| formula | system | method | remark | log10 of the uptake rate on W(110) over that on Si3N4 (250 °C) | log10 of the uptake rate on W(110) over that on Si3N4 (400 °C) | log10 of the uptake rate on W(110) over that on Si3N4 (550 °C) |
|---|---|---|---|---|---|---|
| bare W(110) vs. amorphous Si3N4, NH2 and NH densities 4.3 and 4.3 nm⁻² | initial uptake of TaCl5 after the inhibitor aniline (100 Pa; a layer with a one-molecule gap in each cell wherever it stays), precursor at 10 Pa | transition-state theory on rev-vdW-DF2//r2SCAN+rVV10 (no better than guessing on published processes) | this method missed its lab check on sticking probabilities; first steps on ideal surfaces, not a film's selectivity; one patch of a glass that a learned potential made; the slab has a lower form; this approach missed its lab check on selectivity; uptake on W(110) may be too high | 0.0 | 0.0 | 0.4 |